Simulation summary

compound, space group, case, method, remark, result
Si2H7NS, Cc, -, r2SCAN+rVV10, -, density 1.388 g/cm³; mean distance to the nearest neighbour 1.376 Å; lattice constant a 6.171 Å; lattice constant b 10.51 Å; lattice constant c 8.382 Å; β of the conventional cell 105.7 °
ordered Zr0.5Ti0.5C, P-3m1, -, hybrid DFT (HSE06), -, bulk modulus 251 GPa
NaCN (sodium cyanide), Cc, 0.5 GPa, DFT (r2SCAN), -, calculated smallest direct gap 5.514 eV
Ce2Ir3PdSi4, P-4m2, 2.5 GPa, DFT (r2SCAN), doubtful, volume 17.1 Å³/atom
Co5PtAl6, Cmmm, -, PET-OMat-S (machine-learned potential), -, volume 12.2 Å³/atom
BaMgCu, P4/nmm, same cell size and shape as BaMgAu, DFT (PBEsol), -, bulk modulus 18 GPa
KHgO, C2/m, -, DFT (r2SCAN), -, calculated smallest direct gap 1.242 eV
1T-platinum diselenide, P-3m1, "(0001)-plane biaxial strain: +2.25%, cell clamped out of plane", rev-vdW-DF2, without LO-TO splitting, highest zone-center phonon 206 cm-1
In2Ga2B4AsP7, P1, "P1 ordering, 26% unlike pairs", evGW@r2SCAN, doubtful: a label or description may not fit the structure that was computed, calculated smallest direct gap 0.988 eV
K2HgSiTe4, I-42m, -, PET-MAD-S 1.6 (machine-learned potential), -, bulk modulus 19 GPa
RaAgSH, P4/nmm, -, rSCAN, -, volume 22.3 Å³/atom
LaY2Ni4Zn2, C2/m, -, MACE-MPA-0 (machine-learned potential), -, formation energy -0.44 eV/atom